First-principles data

| crystal | space group | theory | calculated electronic band gap [eV] | observed |
|---|---|---|---|---|
| BaBeS2 | Ama2, #40 | HSE06 hybrid DFT | 3.77 | - |
| ZrNbTe4 | P2/m, #10 | HSE06 hybrid DFT | 0.00 | - |
| ZnSe | R3m, #160 | HSE06 hybrid DFT | 2.45 | ZnSe (F-43m): band gap = 2.67 eV (300 K, direct) |
| RaHf(AsO4)2 | C2/m, #12 | HSE06 hybrid DFT | 6.03 | - |
| NiV5(PO4)6 | P1, #1 | HSE06 hybrid DFT | 0.68 | - |
| Hf6IrSn2 | P-62m, #189 | r2SCAN meta-GGA | 0.00 | - |
| LiMoO2(AsO4) | Pna2_1, #33 | HSE06 hybrid DFT | 4.10 | - |
| Ra2InRuO6 | Fm-3m, #225 | HSE06 hybrid DFT | 2.48 | - |